DFT (r2SCAN) predicts that LiLaRh₂As₂ (space group P-3m1) has a modulus of elasticity in shear of 57 GPa and a Young's modulus E of 147 GPa.
r2SCAN+U+rVV10 gives Co(NO₃)₂·2H₂O (space group P2₁/c) a max. atomic moment of 2.62 μB, a net magnetization of 0.00 T and a lowest energy among non-FM spin configurations, referenced to FM of -7 meV per magnetic atom.
DFT (r2SCAN) predicts that NdFe₆Ga₆ (space group Immm) has a B0 of 111 GPa.
the RPA on formation and cohesion (on r2SCAN's orbitals) gives Heusler MgNi₂Sn an atomisation energy per atom within the random phase approximation (RPA) of 3.60 eV atom⁻¹.
r2SCAN+rVV10 predicts that CuAlGeTe₄ (space group I-4) has a mean atomic volume of 29 Å³ per atom.
a fit to the RPA's screening (on r2SCAN's bands) predicts that Li2MgSnSe4 (space group I-4) has a range-separation parameter of the model dielectric function of 1.13 Å⁻¹.
hybrid DFT (HSE06) predicts that K2NiO2 (space group I4/mmm) has a formation energy of -1.3 eV atom⁻¹.
DFT (r2SCAN) gives CsO₂ (space group C2/m) a ρ_calc of 3.88 g cm⁻³, a formation energy ΔEcp relative to the most competing phases of -81 meV per atom and an energy of cohesion of 3.08 eV atom⁻¹. When CsO2 (tetragonal, I4/mmm) is measured, the density is 3.77 g/cm³ (298 K).
DFT (r2SCAN) predicts that Ti4CN3 (space group C2/m) has a formation energy of -1.7 eV atom⁻¹.
DFT (r2SCAN) gives Hf₃Cu₄ (space group I4/mmm) a formation energy of -0.1 eV atom⁻¹.
DFT (r2SCAN) gives MnPd₄Al₃ (space group R-3m) a ρ_calc of 8.10 g cm⁻³, a formation energy ΔEcp relative to the most competing phases of 19 meV per atom, an energy of cohesion of 4.61 eV atom⁻¹ and a total density of states (TDOS) at EF of 0.32 per eV per atom.
hybrid DFT (HSE06) gives CuSbSe (space group Pnma) a calculated Eg^dir of 0.49 eV and a calculated band gap in the presence of spin-orbit coupling of 0.23 eV.
DFT (r2SCAN) gives LiFeP (space group P4/nmm) (spin-restricted) a B0 of 84 GPa.
r2SCAN+rVV10 predicts that the (021) surface of Tl4SeI2 (space group Cmce) (remark: perhaps lowered by a distortion) has a surface formation energy of 0.2 J m⁻².
DFT (r2SCAN) predicts that the (001) surface of ZrTiZnN (space group Cmcm) has a work function φ of 3.7 eV.
derived from DFT (r2SCAN) gives AgCuGa₂Se₄ (space group I-4) a r²SCAN bandgap before the G₀W₀ correction of 0.57 eV.